PBEsol ΔSCF on r²SCAN geometries predicts that the B_{C}–O_{i} complex in 4H-silicon carbide in P63mc (4H polytype, charge +1, on the C site with 4 Si at 1.89 Å, atom: B with 1 O at 1.38 Å and 2 Si at 1.89 Å, part of the defect) (remark: such values missed their lab check, which had only other elements; less sure, as charge may have moved towards the hole) has a core-level B 1s binding-energy shift (relative to B on Si's site at charge -1) of 0.47 eV. r²SCAN predicts that an O vacancy holding one H in amorphous Ga2O3 (charge -1, with H bonded to Ga at 1.52 Å, and 2.40 Å from the nearest O) (remark: a learned potential made the glass; this method's wavenumbers just missed their lab check) has a highest harmonic wavenumber of H of 2093 cm-1 and a Bader charge of H of -0.38 e. r²SCAN+rVV10 gives the tetragonal (P42/nmc) phase of Hf0.5Zr0.5O2 doped with Sc on 12.5% of cation sites, with 3.12% of the O sites vacant for charge compensation (zero stress, one Hf14Zr14Sc4O62 special quasirandom structure (SQS)) a mean Born effective charge of Sc of 3.91 e, a mean Born effective charge of Hf of 5.28 e, a mean Born effective charge of Zr of 5.37 e and a mean Born effective charge of O of -2.66 e. r²SCAN + T-matrix and Boltzmann transport gives the point defect Nb_{Ga} in wurtzite gallium nitride (charge state +2, free-carrier scattering neglected, defect concentration 1 × 10²⁰ cm⁻³, directionally averaged) (remark: this method missed its lab check on dopants that give free carriers) a lattice thermal conductivity at 300 K (with only the defect's mass change) of 208 W/(m K). ωB97M-V//r²SCAN+rVV10 gives SiCl2 on am-HfO2 with a surface OH concentration of 6.7×10¹⁴ cm⁻² (adsorbed without dissociation, 0.84/nm²) (remark: not checked against measurements; one small patch, and a learned potential made the glass; a bond of the surface opens) an adsorption energy (negative if bound) of -1.80 eV. PBE0-D3(BJ)/SMD//B3LYP-D4 gives the aqueous cleavage of the Si-H bond of Si(OH)-H on an edge of a ten-atom cage cut from silicon and capped with H, as on a (100) face (a cluster model of silicon) by F⁻ (with 3 extra explicit water molecules and 1 M etchant, via an associative route) (remark: this method missed its lab check; no saddle was found, so a constrained structure stands in for it) a Gibbs energy of the first transition state relative to the separated reactants (Si-F forms, 25 °C) of 55.9 kJ/mol. r²SCAN+rVV10 predicts that monoclinic ZrO2, space group P21/c, doped with aluminum (12.5% of cation sites) and containing 3.12% compensating oxygen vacancies (zero stress, one Zr28Al4O62 special quasirandom structure (SQS)) has a mean static permittivity (at fixed strain) of 19.5, a lowest principal static permittivity (at fixed strain) of 16.6, a middle principal static permittivity (at fixed strain) of 20.4 and a highest principal static permittivity (at fixed strain) of 21.5. ωB97M-V//ωB97X-D3(BJ) predicts that the gas-phase ion-pair formation e⁻ + PCl2(SMe) → PCl(SMe)⁺ + Cl⁻ + e⁻ (remark: not checked against measurements) has a thermochemical threshold energy at 0 K of 7.21 eV. RPBE-D3(0) on r²SCAN+rVV10 geometries predicts that one F atom on free-standing monolayer h-BN with a four-atom hole (one N and its three neighbours) whose 6 rim atoms are replaced by O (where it lands) has a net spin moment of 1 μB. r²SCAN+rVV10 predicts that Pca2_1 ZrO2:Ge with 6.25% Ge on the cation sublattice and 1.56% uncompensated O vacancies on the O sublattice (zero stress, one Zr30Ge2O63 special quasirandom structure (SQS)) has a volume per cation site of 33.94 Å³ and a mean polar displacement of the anions from their fluorite sites of 0.243 Å. HISS predicts that a single N-for-O substitution in a low-density model of amorphous InGaZnO4 at 4.75 g/cm³ (O site, d(Ga–O) = 1.86, 1.89 Å and d(In–O) = 2.23 Å in the defect-free cell) (remark: a learned potential made the glass; not checked against measurements, and a related check on crystals missed; a single hole may be bound too weakly; one site in one model) has a transition level below conduction band (0/-1) of 1.49 eV and a transition level above valence band (0/-1) of 2.11 eV. harmonic transition-state theory on rev-vdW-DF2 predicts that splitting of SiH2OC(CH3)(CHC(CH3)(O))* on Cu(111) into co-product adsorbates acetylacetonate (acac*) and SiH2* (acac: acetylacetonate) (remark: this method missed its lab check on barriers) has a log10 of the forward rate constant in s⁻¹ (200 °C) of 4.1, a log10 of the forward rate constant in s⁻¹ (300 °C) of 5.5, a log10 of the forward rate constant in s⁻¹ (400 °C) of 6.5 and a log10 of the backward rate constant in s⁻¹ (300 °C, per site at unit coverages) of 11.0. PBE0-D3(BJ)//ωB97X-D3(BJ) gives the gas-phase dissociation BCl3(AsH3) → BCl3 + AsH3 (remark: not checked against measurements) a bond dissociation energy at 0 K of 0.05 eV. transition-state theory on r²SCAN-D4//PBE0-D3(BJ) predicts that the gas-phase reaction Ta(NEtMe)5 + NH3 → Ta(NH2)(NEtMe)4 + HNEtMe (remark: not checked against measurements; the barrier from the reactants' complex may be much higher) has a log10 of the rate per molecule in s⁻¹ under 100 Pa of the co-reactant (200 °C) of -0.9, a log10 of the rate per molecule in s⁻¹ under 100 Pa of the co-reactant (300 °C) of -0.4 and a log10 of the rate per molecule in s⁻¹ under 100 Pa of the co-reactant (400 °C) of -0.1. r²SCAN+rVV10 predicts that the etch step (*Ge)2(*GeCl)GeCl + NH3(g) → (*Ge)2(*GeCl)Ge(NH2) + HCl(g) (NH3 replacing Cl) on Ge(100)-(2×1), with one Cl on each dimer atom (1.28 nm² cell) has a length of the new Ge-N bond in the product of 1.83 Å. r²SCAN+rVV10 predicts that the reaction MoO2Br2 → MoO2Br* + Br* at a full inhibitor layer of acetylacetone (enol) (bound by Hacac → C5H7O2* + ½ H2; 3.3 per nm²) on bare molybdenum(110) (1.54 nm² surface unit cell) (remark: not checked against measurements; the inhibitors move aside, over an unknown barrier) has a reaction energy (from the separated reactants to the adsorbed products) of -1.51 eV.